First-principles data

compound	system	method	remark	E_des of the gaseous product [eV]
α-cristobalite SiO2(101) terminated by 4.9 non-geminal single silanol groups per nm²	reaction O-SiMe3* + Hf(NEtMe)4 → O-Hf(NEtMe)3* + SiMe3(NEtMe) (inhibitor's displacement; following O-H* + SiMe3(NMe2) → O-SiMe3* + HNMe2; the grafted Si is bonded to one O of the surface), 1.63 nm² cell	HSE06-D3(BJ)//r2SCAN+rVV10	not checked against measurements; includes a rearrangement after desorption; other bonds change too	-1.09